The La_Zr–C_O center in monoclinic ZrO2 (P21/c, No. 14) (q = +3, 3-fold coordinated O site, host O–Zr bond lengths 2.05–2.16 Å) was studied in DFT (r2SCAN), where its Bader charge of O (one atom 4.3 Å from the defect's centre) equals -1.31 e, its Bader charge of O (one atom 4.6 Å from the defect's centre) equals -1.33 e, its Bader charge of O (one atom 5.1 Å from the defect's centre) equals -1.34 e and its Bader charge of O (one atom 5.2 Å from the defect's centre) equals -1.33 e.
Within r²SCAN on r²SCAN+rVV10 geometries, a surface O atom (bonded to H and Hf, and to Zr of the adsorbate; 0.1 Å below the adsorbate-free surface's top heavy atom; one of 2 alike) beside the adsorbed product of the step O-H* + ZrCp(NMe2)3 → O-Zr(C5H5)(NMe2)2* + HNMe2 on hydroxylated monoclinic (-111) HfO2 with surface densities of 2.3 × 10¹⁴ cm⁻² terminal OH, 2.3 × 10¹⁴ cm⁻² bridging OH and 2.3 × 10¹⁴ cm⁻² H2O (surface concentration Γ = 0.76 nm⁻²) (remark: the product may have lower forms) is found to have a Bader charge of O (ground state) of -1.34 e, a Bader charge of O (with the core hole, counting its charge) of -0.87 e and a range of the initial-state O 1s shifts over the like atoms (highest less lowest) of 0.30 eV.
Within DFT (r2SCAN), the V_O–V_Hf center in HfSiO4 (I41/amd, No. 141) (in the q = 0 charge state) is found to have a Bader charge of O (one atom 2.3 Å from the defect's centre) of -1.45 e, a Bader charge of O (one atom 2.4 Å from the defect's centre, the lower in value of 2 sorts there) of -1.46 e, a Bader charge of O (one atom 2.4 Å from the defect's centre, the higher in value of 2 sorts there) of -0.79 e, a Bader charge of O (mean over 2 atoms 2.5 Å from the defect's centre) of -1.44 e, a Bader charge of Si (one atom 2.9 Å from the defect's centre) of 3.20 e and a Bader charge of Hf (one atom 3.0 Å from the defect's centre) of 2.72 e.
Within r²SCAN on r²SCAN+rVV10 geometries, a surface O atom (bonded to H and Si, and to Hf of the adsorbate; donating an H bond to O; 2.7 Å below the adsorbate-free surface's top heavy atom; one of 2 alike) beside intact adsorbed HfBr4 on amorphous SiO2 with 2.1 OSiMe3 and 2.1 OH per nm² (coverage 0.69 per nm²) (remark: one small patch, and a learned potential made the glass; the surface is metastable, as it has a lower form) is found to have a Bader charge of O (ground state) of -1.53 e and a Bader charge of O (with the core hole, counting its charge) of -0.91 e.